{"formula": "Cs2Fe3HfF12", "sg": "C2/m", "xc": "r2SCAN meta-GGA", "magnetic moment [μB/atom]": 0.2}